- Cu2HgSnTe4 [I-42m]: r2SCAN, harmonic highest phonon frequency calculated with r2SCAN 189 1/cm, r2SCAN minimum phonon frequency ω$_{min}$ over cell-doubling modes (< 0 if imaginary) 28 1/cm, upper-to-lower edge frequency ratio of the lowest phonon band gap (r2SCAN, 1 if no gap) 1, one-dimensional root-mean-square displacement of tin at 0 K from r2SCAN 0.0403 Å, average vibrational frequency of Sn (r2SCAN) 126 1/cm, average force constant of the Sn atoms from the r2SCAN meta-GGA 135 N/m
- ordered TiGe$_{1.5}$Si$_{0.5}$ [C222$_1$, #20]: anisotropic Eliashberg theory in r2SCAN r2SCAN superconducting critical temperature from the anisotropic Eliashberg equations with any spin–orbit coupling (SOC) correction applied 0.0 K
- TiW$_4$ [C2/m, #12], (100)-oriented surface: DFT-r2SCAN electron work function 3.87 eV
- Cs4HfO4 [P21/c]: DFT-r2SCAN shear modulus 9 GPa, Young's modulus 25 GPa